Simulation summary

Ru2PS2Br [P21], Te_Br defect, 1 in 4 by DFT (LDA) -> unit-cell parameter a 5.726 angstrom, b lattice parameter 5.699 angstrom, lattice parameter c 5.757 angstrom, mean dopant-site bond length (CN = 4) 2.515 angstrom, relative change in volume per atom 1.054 %
HfTaC2 [R-3m], (11-20) surface, 7.9 Å film by DFT (LDA) -> work function φ 4.0 eV
PbF4 [I4/mmm], neutral V_Pb defect, 25-atom cell, Pb-rich by r2SCAN+rVV10 (remark: doubtful: it includes the strain energy of another functional's geometry) -> formation energy 13.0 eV
HfTiO4 [P21/m], (010)-oriented surface, 5.5 Å film by DFT-PBE -> average distance from each atom to its closest neighbor 1.869 angstrom, film thickness (nucleus to nucleus) 4.810 angstrom, minimum atomic pair distance r_min 1.791 angstrom
CoCdSb2S2 [Pm] by rSCAN -> average DOS within approximately ±0.4 eV of the Fermi level 0.248 states/eV per atom
LaH2F [P6/mmm], neutral F vacancy, 32-atom cell by HSE03 -> computed largest spacing between adjacent energy levels near the Fermi level 1.650 eV, computed E_gap (HOMO-LUMO) 0.933 eV, cell spin magnetic moment 1 μB, largest atomic spin magnetic moment 0.040 μB
W2ReO9 [P-3m1], Ta_W defect, 25% Ta by DFT-PBE -> average DOS within approximately ±0.4 eV of the Fermi level 0.111 states/eV per atom
ThPd2H2 [P6/mmm], (11-20)-oriented surface, 6.9 Å film by DFT (r2SCAN) -> average DOS within approximately ±0.2 eV of the Fermi level 0.519 states/eV per atom